{"formula": "YTaN2", "sg": "R-3m, rhombohedral", "xc": "PET-OMAD-S (machine-learned potential)", "elastic constant C44 [GPa]": 179.6, "Poisson's ratio (Hill average)": 0.255, "longitudinal speed of sound in a polycrystal [km/s]": 6.419, "transverse speed of sound in a polycrystal [km/s]": 3.681, "elastic Debye temperature [K]": 532.7}
{"formula": "Ag4Al", "sg": "C2/m, monoclinic", "xc": "GGA-PBEsol", "lowest optical phonon at the zone centre (negative if imaginary) [cm⁻¹]": 83.67, "electron-phonon coupling constant λ": 0.299, "electrons' mean free path at 300 K [nm]": 18.44}
{"formula": "PbRuTeO6", "sg": "P312, trigonal", "case": "at 2.5 GPa", "xc": "GGA-PBEsol", "calculated band gap [eV]": 0.00}
{"formula": "In2Ga3P3As2", "sg": "R3m", "xc": "GGA-PBEsol", "remark": "doubtful: two programs disagree under PBEsol", "lattice thermal conductivity along the c axis at 300 K [W/(m K)]": 11.03, "mean lattice thermal conductivity at 300 K with a single isotope of each element [W/(m K)]": 16.85}
{"formula": "CaC2N2Se2", "sg": "C2/c", "case": "+2.4% uniaxial strain along [010]", "xc": "HSE", "remark": "without LO-TO splitting", "top optical phonon [cm⁻¹]": 2124}
{"formula": "Au3AsTe4", "sg": "I-42m, tetragonal", "case": "+1.5% biaxial strain parallel to (001)", "xc": "HSE", "volume [Å³ per atom]": 30.7}
{"formula": "luzonite-type In0.25Ga0.75P", "sg": "P-43m, cubic", "xc": "r²SCAN", "density [g/cm³]": 4.312, "mean distance to the nearest neighbour [Å]": 2.396, "lattice constant a [Å]": 5.566, "mean distance from In to its 4 nearest neighbours [Å]": 2.509, "mean distance from Ga to its 4 nearest neighbours [Å]": 2.379}
{"formula": "NbZr2CN2", "sg": "I4mm", "case": "on the lattice of HfZr2CN2", "xc": "PBEsol+DMFT", "calculated band gap [eV]": 0.00}
{"formula": "Rb3NbO4", "sg": "I4/mmm, tetragonal", "xc": "MACE-MPA-0 (machine-learned potential)", "volume [Å³ per atom]": 18.9}
{"formula": "NaLiNb2S4", "sg": "P-3m1, trigonal", "xc": "PET-OMAD-S (machine-learned potential)", "bulk modulus [GPa]": 79}
{"formula": "Cs2ThBrCl4I", "sg": "I4mm, tetragonal", "xc": "GGA-PBEsol", "volume [Å³ per atom]": 37.5}
{"formula": "ordered AlP0.25As0.75", "sg": "P-4m2, tetragonal", "case": "+2% biaxial strain parallel to (001)", "xc": "PBE0", "calculated band gap [eV]": 2.70}